Simulation summary

With r2SCAN+D3(BJ), we obtain for InSbSe2Te (space group R3m, #160) an elastic stiffness constant C33 of 37.75 GPa, an elastic stiffness constant C44 of 10.79 GPa and a Poisson's ratio (Hill) of 0.299.
Calculations on Co2Zr (space group Fd-3m, #227) with SCAN yield a N(E) within ~0.2 eV of EF of 1.173 states/eV per atom.
Calculations on Al5CuPt2IrCo (space group Pm, #6) (on the lattice of CoIrNi2CuAl5) with revTPSS yield a N(E) within ~0.2 eV of EF of 0.296 states/eV per atom.
Calculations on NiIr2Si6 (space group I4/mmm, #139) with PET-OMat-S (machine-learned potential) (remark: without LO-TO splitting) yield a highest optical phonon frequency at Γ of 378 cm^-1.